Computed values

Compound & Symmetry & Case & Functional & Result \\
\hline
Li₂ZrTeO₆ & #146 & - & PBE & shear modulus of elasticity 88 GPa; tensile modulus 214 GPa \\
Li2BeSnS4 & I-4 & - & r²SCAN & crystallographic density Dx 2.84 g/cc \\
LiLuOF₂ & #63 & - & HSE06 & theoretical smallest direct gap 6.64 eV \\
chromium(III) arsenate & #63 & - & r2SCAN+U & theoretical smallest direct gap 2.53 eV \\
Rb₂V₄O₉ & #5 & - & r²SCAN & E_form -2.59 eV/atom \\
Hf2Co3Si & P63/mmc & temperature: 1600 & PET-MAD, by classical dynamics & mean linear thermal expansion coefficient from 300 to 1600 K by molecular dynamics with a universal interatomic potential 10.0 10⁻⁶/K \\
Cs₂Sn₂S₅ & #5 & - & r2SCAN+rVV10 & crystallographic density Dx 3.98 g/cc; E_hull (compound itself excluded from the hull) 25 meV/atom; cohesive energy of the solid 3.57 eV/atom \\
Cs₂TaBr₆ & #139 & - & r2SCAN+rVV10 & E_form -1.57 eV/atom \\
Na4Pt2Be & I4/mmm & - & r2SCAN+rVV10 & E_form -0.14 eV/atom \\
Sr₂AsCl & #166 & - & HSEsol & theoretical electronic band gap 1.95 eV \\
K2CuAuCl6 & P21/c & - & HSEsol & theoretical smallest direct gap 1.60 eV; theoretical Eg (with SOC) 1.59 eV; crystallographic density Dx 3.46 g/cc; E_hull (compound itself excluded from the hull) 33 meV/atom \\
CsGaI4 & P42/nmc & - & rev-vdW-DF2 & magnetic moment per atom 0.00 μB per atom \\
L12 TiCo₃ & #221 & - & r²SCAN & magnetic moment per atom 0.71 μB per atom \\
LuHS₂ & #11 & - & r²SCAN & magnetic moment per atom 0.00 μB per atom \\
NeLaOBr & #129 & - & HSE06 & theoretical smallest direct gap 5.65 eV \\
potassium metaphosphate & #19 & - & r²SCAN & magnetic moment per atom 0.00 μB per atom \\